Calculated properties

An O atom (bonded to 2 Si at 1.61 to 1.68 Å with an angle of 140°; 3.3 Å from the defect's centre; 0.8 Å into the amorphous SiO2 from the interface) at a Si dangling bond (backed by three Si, a centre of the Pb family) (charge -1; 0.5 Å into the Si0.75Ge0.25 from the interface) in a stack of SiO2 on Si0.75Ge0.25(110) strained to Si was studied in r2SCAN ΔSCF on HSE06 geometries (remark: atoms' shifts narrowly missed their lab check; one small model of the interface), where its core-level O 1s binding-energy shift (relative to the same atom without the defect) equals -0.54 eV.
An O atom (neighbours Ga at 1.82 Å (which has 4 O), In at 2.11 Å (5 O), In at 2.18 Å (5 O); 3.09 Å from the defect) at an O vacancy (charge 0; the missing O was bonded to 2 In and 1 Ga; nearest metals Zn at 1.5 Å, Ga at 1.8 Å, In at 2.2 Å, In at 2.4 Å and In at 3.7 Å) in amorphous InGaZnO_x (In/Ga/Zn molar ratio 1/2/1) was studied in LAK ΔSCF on r2SCAN geometries (remark: not checked against measurements; a learned potential made the glass), where its core-level O 1s binding-energy shift (relative to its element's mean in the defect-free film) equals 0.03 eV.
An O atom (bonded to 2 Si at 1.61 to 1.65 Å with an angle of 125°; 2.4 Å from the defect's centre; 3.6 Å into the amorphous SiO2 from the interface) at interstitial H (charge -1; 2.0 Å into the amorphous SiO2 from the interface) in a stack of SiO$_2$ on Si$_{0.5}$Ge$_{0.5}$(001) pseudomorphic to Si was studied in r2SCAN ΔSCF on HSE06 geometries (remark: atoms' shifts narrowly missed their lab check; one small model of the interface; the alloy is an ordered stand-in), where its core-level O 1s binding-energy shift (relative to the mean line inside the amorphous SiO2 without the defect) equals -1.05 eV.
Within PBEsol ΔSCF on HSE06 geometries, an O atom (bonded to 2 Hf at 2.08 to 2.10 Å and 1 In at 2.13 Å; 1.9 Å from the defect's centre; 0.9 Å into the amorphous HfO2 from the interface) at an O vacancy (charge +2; 0.7 Å into the amorphous In3GaZn2O8 from the interface) in a stack of a-HfO$_2$ on a-In$_3$GaZn$_2$O$_8$ (remark: atoms' shifts narrowly missed their lab check; one small model of the interface) is found to have a core-level O 1s binding-energy shift (relative to the mean line inside the amorphous HfO2 without the defect) of 0.87 eV, an initial-state part of the O 1s shift (relative to the mean line inside the amorphous HfO2 without the defect) of 1.02 eV and a final-state (screening) part of the O 1s shift (relative to the mean line inside the amorphous HfO2 without the defect) of -0.15 eV.